DFT results

compound & system & theory & remark & atomic s spin population ρ_s in the PAW sphere [electrons] & on-site p spin magnetisation within the PAW radius [electrons] & net spin of d character in the atom's projector augmented-wave sphere [electrons] \\
\hline
amorphous InGaZnO₄ with a low mass density of 5.24 g cm⁻³ & Ga atom (neighbours O at 1.79, 1.82 and 1.85 Å; H at 1.84 Å; nearest metal Ga at 3.29 Å; 1.83 Å from the defect) at an O vacancy holding one H (charge 0; as H on metal; the missing O was bonded to 2 Ga and 1 Zn; nearest metals Ga at 1.8 Å, Ga at 1.8 Å, In at 3.0 Å, Zn at 3.1 Å and Zn at 4.0 Å) & HSE06 on r2SCAN geometries & a learned potential made the glass; this form is never the stable one in HSE06 & -0.001 & 0.006 & 0.000 \\